Simulation summary

Crystal	Case	Functional	Remark	Reaction barrier measured from the free molecule and the empty glass [eV]
a-Hf₂Si₂O₅N₂	reaction Hf-O + H2 → Hf-H + H-O of one molecule with one Hf-O bond, at one 2.33 Å bond picked as typical, with the attacked Hf bonded to 5 O and 2 N, and the leaving O to 1 Si and 2 Hf at angles of 87° and 108° to the bond	PBE0-D3(BJ) on r2SCAN+rVV10 geometries	barely checked against measurements; a learned potential made the glass; probably about 0.2 eV too low, to judge by coupled cluster on molecules; the search is unsure in glasses with a metal; the attacked bond doesn't fully break	1.60